With HSE06, we obtain for cubic Sn(SO<sub>3</sub>)<sub>2</sub> [Pa-3, no. 205] (nonmagnetic calculation) a V/N of 14.4 Å3/atom.

With r²SCAN+rVV10, we obtain for ZnBe3Te4 [R3m] a V/N of 23.8 Å3/atom.

Calculations on cubic Ag<sub>3</sub>TaS<sub>4</sub> [P-43m, no. 215] with r2SCAN yield a V/N of 28.1 Å3/atom.

With PBEsol, we obtain for rhombohedral Ti<sub>3</sub>N<sub>2</sub> [R-3c, no. 167] a V/N of 10.9 Å3/atom.